First-principles data

| formula | space group | system | theory | off-diagonal share of the phonon thermal conductivity at 300 K from r2SCAN Boltzmann transport with one atomic species assigned a different mass [%] | 4-phonon to total scattering rate ratio τ<sub>4ph</sub>⁻¹/τ<sub>tot</sub>⁻¹ for heat-carrying modes with one element's mass rescaled (phonon BTE, r2SCAN, 300 K) [%] | mean free path above which phonons carry half of the heat at 300 K (Boltzmann transport equation, r²SCAN, altered mass for one element) [nm] | lattice thermal conductivity along the a axis at 300 K from the Boltzmann transport equation in r2SCAN with the atomic mass of one element changed [W/m·K] | κ<sub>L</sub> along b at 300 K (r2SCAN, phonon BTE, modified mass for one element) [W/m·K] | κ<sub>L</sub> along c at 300 K (r2SCAN BTE, mass of one atomic species changed) [W/m·K] |
|---|---|---|---|---|---|---|---|---|---|
| CdGeAsP | I2<sub>1</sub>2<sub>1</sub>2<sub>1</sub>, #24 | temperature: 300, mass of: Cd, mass: 200.6 | Boltzmann equation in r2SCAN, with Cd's mass set to 200.6 | 0.77 | 13.7 | 270.2 | 6.49 | 6.63 | 5.92 |
| Cu<sub>2</sub>HgGeSeS<sub>3</sub> | Cm, #8 | temperature: 300, mass of: Hg, mass: 65.4 | Boltzmann equation in r2SCAN, with Hg's mass set to 65.4 | 5.30 | 23.9 | 77.0 | 2.91 | 2.75 | 2.28 |
| NdZnSbO | P4/nmm | temperature: 300, grain: 20, mass of: Sb, mass: 74.9 | Boltzmann equation in r2SCAN, with Sb's mass set to 74.9 | 4.00 | 13.0 | 19.8 | 5.09 | 5.09 | 2.01 |
| NiAs-type MgSe | P63/mmc | temperature: 300, mass of: Se, mass: 300.0 | Boltzmann equation in r2SCAN+rVV10, with Se's mass set to 300 | 2.20 | 10.7 | 22.6 | 4.32 | 4.32 | 5.61 |
| Ta<sub>2</sub>Ni<sub>3</sub>S<sub>8</sub> | Pbam, #55 | temperature: 300, mass of: S, mass: 79.0 | Boltzmann equation in r2SCAN, with S's mass set to 79 | 0.87 | 4.1 | 77.3 | 4.37 | 3.40 | 25.58 |
| SrCa<sub>2</sub>O<sub>3</sub> | P-3m1, #164 | temperature: 300, mass of: Sr, mass: 137.3 | Boltzmann equation in r2SCAN, with Sr's mass set to 137.3 | 2.95 | 6.6 | 29.7 | 8.99 | 8.99 | 6.27 |
| Al<sub>2</sub>SnTe | I-42d, #122 | temperature: 300, mass of: Al, mass: 69.7 | Boltzmann equation in r2SCAN+rVV10, with Al's mass set to 69.7 | 1.37 | 12.5 | 216.5 | 12.97 | 12.97 | 11.37 |
| Sr<sub>4</sub>SiP<sub>4</sub> | P-43n, #218 | temperature: 300, mass of: Si, mass: 72.6 | Boltzmann equation in r2SCAN+rVV10, with Si's mass set to 72.6 | 12.21 | 2.8 | 150.6 | 3.84 | 3.84 | 3.84 |